{"compound": "cubic YNbO4", "space_group": "No. 216", "method": "vdW-DF3-opt1", "remark": "doubtful", "hole effective mass (harmonic mean over directions) [m0]": 2.217}
{"compound": "trigonal Mg2CdZnO4", "space_group": "No. 156", "method": "PBEsol+U", "hole effective mass (harmonic mean over directions) [m0]": 1.088}
{"compound": "monoclinic Bi3SbSe2Te4", "space_group": "No. 6", "method": "HSE06+D3(BJ)", "hole effective mass (harmonic mean over directions) [m0]": 0.072, "enthalpy of mixing ΔH_mix from the R-3m end members Sb2SeTe2 and Bi2SeTe2 [meV/atom]": 1.563}
{"compound": "KNa2As", "space_group": "Fm-3m", "method": "WC", "hole effective mass (harmonic mean over directions) [m0]": 0.196}
{"compound": "ZrSn2C3", "space_group": "Imm2", "method": "DFT-PBEsol", "hole effective mass (harmonic mean over directions) [m0]": 0.593, "VRH shear modulus G [GPa]": 50.93, "E_Hill [GPa]": 135.9, "VRH Poisson's ratio": 0.334, "longitudinal wave velocity of the polycrystalline aggregate [km/s]": 5.713}
{"compound": "CdZn2SSe2", "space_group": "Cm", "method": "MGGAC", "hole effective mass (harmonic mean over directions) [m0]": 0.425}
{"compound": "rhombohedral NaScCu2Cl6", "space_group": "No. 148", "method": "DFT (LDA)", "remark": "doubtful", "hole effective mass (harmonic mean over directions) [m0]": 2.964}
{"compound": "orthorhombic RbBeCl3", "space_group": "No. 36", "method": "TASK", "hole effective mass (harmonic mean over directions) [m0]": 2.221}
{"compound": "Ge9Si", "space_group": "R3m", "method": "MS-B86bl", "hole effective mass (harmonic mean over directions) [m0]": 0.070}
{"compound": "Ga4B3P7", "space_group": "R3m", "method": "DFT-r2SCAN", "hole effective mass (harmonic mean over directions) [m0]": 0.256}
{"compound": "MgTlSbCl6", "space_group": "P312", "method": "DFT-PBEsol", "hole effective mass (harmonic mean over directions) [m0]": 1.871, "VRH shear modulus G [GPa]": 6.51, "E_Hill [GPa]": 17.51, "elastic constant C11 [GPa]": 36.19, "elastic constant C12 [GPa]": 22.63}
{"compound": "trigonal BaSrSi8O18", "space_group": "No. 149", "method": "SOGGA11", "hole effective mass (harmonic mean over directions) [m0]": 2.168}
{"compound": "triclinic Cs2S2O5", "space_group": "No. 1", "method": "DFT-r2SCAN", "remark": "doubtful", "hole effective mass (harmonic mean over directions) [m0]": 8.030}
{"compound": "orthorhombic Al4GaSb4As", "space_group": "No. 44", "method": "DFT-r2SCAN", "hole effective mass (harmonic mean over directions) [m0]": 0.185}
{"compound": "Rb2AcYTe2S2", "space_group": "P2/m", "method": "DFT-r2SCAN", "hole effective mass (harmonic mean over directions) [m0]": 0.467, "ω_max(Γ) of the simulation cell [cm^-1]": 217.5, "enthalpy of mixing ΔH_mix from the P2/m end members Rb2AcYTe4 and Rb2AcYS4 [meV/atom]": 41.43}
{"compound": "rhombohedral ScAgS2", "space_group": "No. 166", "method": "DFT-PBEsol", "hole effective mass (harmonic mean over directions) [m0]": 0.430, "elastic constant C11 [GPa]": 80.94, "elastic constant C12 [GPa]": 31.20, "elastic constant C13 [GPa]": 52.30, "elastic constant C33 [GPa]": 228.2}
{"compound": "tetragonal NaTaAs2", "space_group": "No. 122", "method": "DFT-PBEsol", "hole effective mass (harmonic mean over directions) [m0]": 0.575, "elastic constant C11 [GPa]": 45.87, "elastic constant C12 [GPa]": 24.19, "elastic constant C13 [GPa]": 23.14, "elastic constant C33 [GPa]": 28.60}
{"compound": "tetragonal Cs3RbTe2", "space_group": "No. 115", "method": "DFT-r2SCAN", "hole effective mass (harmonic mean over directions) [m0]": 2.075}
{"compound": "tetragonal Ca4AsS2Cl", "space_group": "No. 139", "method": "DFT-PBEsol", "hole effective mass (harmonic mean over directions) [m0]": 0.468, "VRH shear modulus G [GPa]": 34.86, "E_Hill [GPa]": 85.20, "elastic constant C11 [GPa]": 124.1, "elastic constant C12 [GPa]": 19.33, "elastic constant C13 [GPa]": 19.04}
{"compound": "rhombohedral Cs2Na2HgSb2", "space_group": "No. 166", "method": "r²SCAN+D3(BJ)", "remark": "doubtful", "hole effective mass (harmonic mean over directions) [m0]": 0.870}
{"compound": "triclinic SnSi2P3", "space_group": "No. 1", "method": "HISS", "hole effective mass (harmonic mean over directions) [m0]": 0.336}
{"compound": "orthorhombic CaSnPb3S5", "space_group": "No. 44", "method": "DFT-PBEsol", "hole effective mass (harmonic mean over directions) [m0]": 0.201, "ω_max(Γ) of the simulation cell [cm^-1]": 246.9}
{"compound": "Ag2CdSiSSe3", "space_group": "Cm", "method": "HSE12", "remark": "doubtful", "hole effective mass (harmonic mean over directions) [m0]": 0.719}
{"compound": "trigonal HfMo2O8", "space_group": "No. 164", "method": "r²SCAN+D3(BJ)", "hole effective mass (harmonic mean over directions) [m0]": 3.171, "ω_max(Γ) of the simulation cell [cm^-1]": 1028}